We ran PET-MAD-S 1.6 (machine-learned potential) on Hf2Al in Cmcm and found that its ΔHf is -0.2 eV atom⁻¹.

When delta-HfN is calculated with r2SCAN, the ΔHf is -1.9 eV atom⁻¹. Experiment gives it a formation enthalpy of -88.2 kcal/mol (B1, 298 K).

When CrMnTi₄ in Cmme (m/n superlattice, m = 2, n = 2) is calculated with PET-OMat-S (machine-learned potential), the ΔHf is -0.1 eV atom⁻¹.

We ran r2SCAN on CdPt₂Ca₂ in Immm and found that its ΔHf is -0.9 eV atom⁻¹.